First-principles data

| formula | symmetry | system | method | result |
|---|---|---|---|---|
| ordered Ga₀.₂Al₀.₈N | No. 119 | (118) surface | r2SCAN | specific surface energy 3.0 J m⁻² |
| Mg₅In | No. 63 | - | r2SCAN, for the best-conducting or the mean polarisation | energy of the lowest-lying plasmon mode for the most conducting or the mean polarization 11.25 eV |
| NaW₃Te₃ | No. 12 | - | r2SCAN+rVV10 | plasma frequency along the a axis 0.34 eV; unscreened plasma frequency along b 2.99 eV; plasma frequency along the c axis 0.34 eV; ωp,max 2.99 eV; ratio of the highest to the intermediate plasma energy ħω_p 8.0 |
| MgNiMnF₆ | No. 14 | (011) surface | r2SCAN+U | specific surface energy 0.8 J m⁻² |